Calculated properties

At the r²SCAN+rVV10 level, Ca-doped polar orthorhombic ZrO₂ (Pca2₁) with Ca on 3.12% of cation sites and charge-compensating vacancies on 1.56% of O sites (0% biaxial strain relative to the polar phase's (001) plane, lowest-energy orientation for this phase, one Zr₃₁CaO₆₃ SQS cell) shows an average Bader charge of Ca of 1.58 e, an average Bader charge of Zr of 2.69 e and an average Bader charge of O of -1.35 e.
According to r²SCAN+rVV10, Ge-doped rutile TiO₂ (1 Ge replacing Ti in 16 formula units) (stress-free, space group Fmmm) (remark: not checked against measurements) has an O character of the VBM of 0.97 and a Ti contribution to the conduction band minimum of 0.93.
According to r²SCAN ΔSCF on r²SCAN+rVV10 geometries, a surface Ir atom (bonded to 9 Ir, and to C of the adsorbate; 1.1 Å below the adsorbate-free surface's top heavy atom) beside intact adsorbed CF on Ir(111), with a quarter layer of O in fcc hollows (2×2) (coverage 0.98 per nm²) (remark: its lab check passed, but had no case like this; at best metastable, as a reacted form is lower; a bond of the surface opens) has an Ir 4f7/2 BE (vs. E_F, one-point calibration to experiment) of 60.62 eV, an Ir 4f7/2 binding energy shift relative to the substrate peak of -0.19 eV, an initial-state contribution to the Ir 4f7/2 core-level shift relative to the substrate peak of -0.44 eV and a final-state contribution to the Ir 4f7/2 core-level shift relative to the substrate peak of 0.25 eV.
According to transition-state theory on r²SCAN-D4//PBE0-D3(BJ), the gas-phase reaction PH2(OiPr) → PH + iPrOH (remark: not checked against measurements; the products need a change of spin) has a log10(k∞/s⁻¹) at 200 °C of -14.5, a log10(k∞/s⁻¹) at 300 °C of -9.6 and a log10(k∞/s⁻¹) at 400 °C of -6.1.
According to r²SCAN+rVV10, the reaction Mo(CO)6 → Mo(CO)5* + CO* on bare Cu(111) surface (cell footprint 0.88 nm²) (remark: not checked against measurements) has a reaction energy from the separated reactants to the adsorbed products of -1.76 eV.
According to r²SCAN+rVV10, a single Mo adatom on monolayer MoS2 under 1.5% of biaxial tension has a minimum adatom–S distance at the TS of the lowest-barrier hop of 2.55 angstrom, a vertical distance above the clean surface's outermost atom at the saddle of the minimum-barrier hop of 1.98 angstrom, a net Bader charge at the saddle point of the lowest-energy hopping path of 0.56 e and an absolute value of the Hirshfeld-projected spin moment on the adatom, easiest-hop TS of 4.76 μB.
At the r²SCAN on HSE06 geometries level, an Oᵢ center in polar orthorhombic HfO₂ (space group Pca2₁, No. 29) (charge -1, spin 1/2, about C1 symmetry, nucleus: O with 3 Hf at 2.05 to 2.14 Å, 2.48 Å from the atom with the most spin) (remark: this charge is never the stable one; the electron may be partly the host's own) shows a ¹⁷O quadrupole coupling constant of 1.81 MHz and an integrated spin magnetization in the atom's Voronoi volume of 0.035 electrons.
At the r²SCAN+rVV10 level, an I atom (in H2ISi; bonded to Si) of reacted SiH2I2 (split into ClH2ISi (with Cl from the slab, with no bond to the surface) and I (on Si)) on Si(100)-(2×1):Cl with Cl–Si–Si–Cl dimers (coverage = 0.85/nm2) (remark: other products may be lower) shows an I–Si bond length of 2.44 angstrom and a height above the topmost non-hydrogen atom of the adsorbate-free surface of 3.5 angstrom.
According to ωB97M-V//ωB97X-D3(BJ), gaseous PtBr4 (name: platinum tetrabromide) (remark: a ground state's spin is unsure) has a proportion of Br 4p character in the vertically ionised molecular orbital of 100 % and a r.m.s. radius of the orbital that loses an electron on vertical ionisation of 2.6 angstrom.
According to ωB97M-V with measured sublimation enthalpies, the reaction RuOF4(g) + 2 HCHO(g) → Ru(s) + CO2(g) + CO(g) + 4 HF(g) (remark: this method missed its lab check) has a ΔH_rxn(298 K) of -6.94 eV.
According to r²SCAN with semicore states, an O atom (bonded to 2 Ga and 2 Zn at 1.89 to 2.08 Å) in low-density a-InGaZnO₄ (ρ = 4.75 g/cm³) (defect-free, melt-quenched sample 7) (remark: such values missed their lab check; a learned potential made the glass) has a nuclear quadrupole coupling constant C_Q of ¹⁷O of -2.98 MHz.
At the HSE06 ΔSCF level, an O atom (bonded to 3 Hf at 2.02 to 2.21 Å; 2.0 Å from the defect's centre; 3.5 Å into the amorphous HfO2 from the interface) at an O vacancy (charge 0; 2.7 Å into the amorphous HfO2 from the interface) in a stack of a-HfO₂/a-SiO₂ stack (remark: atoms' shifts narrowly missed their lab check; one small model of the interface) shows an O 1s core-level shift with respect to the mean binding energy in the interior of a-HfO₂ without the defect of 0.13 eV.